Computed values

| formula | symmetry | theory | Hill-averaged shear modulus G_H [GPa] | Young's modulus E in the Hill approximation [GPa] | elastic stiffness coefficient c11 [GPa] | elastic stiffness coefficient c12 [GPa] | elastic stiffness coefficient c13 [GPa] | elastic stiffness coefficient c33 [GPa] |
|---|---|---|---|---|---|---|---|---|
| Pd8Co | No. 139 | EAM (force field) | 55.83 | 153.3 | 291.3 | 132.3 | 179.5 | 243.9 |